Calculated properties

Compound & System & Theory & Remark & Theoretical change in the band gap on doping (between the host-like band edges) [eV] \\
\hline
bulk Si (Fd-3m) containing Te_Si defects at a site fraction of 0.781% (3.9×10²⁰ cm⁻³) & periodic array of neutral dopants, at the undoped r2SCAN lattice, no spin-orbit coupling & LAK on r2SCAN geometries & the same calculation in HSE06 missed its lab check & -0.086 \\
ZnO (P63mc) with Ge on 2.08% of the Zn sites (8.8×10²⁰ cm⁻³) & periodic array of neutral dopants, at the undoped r2SCAN lattice, no spin-orbit coupling & LAK on r2SCAN geometries & the same calculation in HSE06 missed its lab check & -0.122 \\